Cs35Au36 (Pmm2) | DFT (r2SCAN) | occupied Au d-band center: -3.14 eV
FrAu (Pm-3m) | DFT (r2SCAN) | occupied Au d-band center: -2.06 eV
Cs₁₅Au₁₆ intermetallic (Pmm2, no. 25) | DFT (r2SCAN) | occupied Au d-band center: -3.20 eV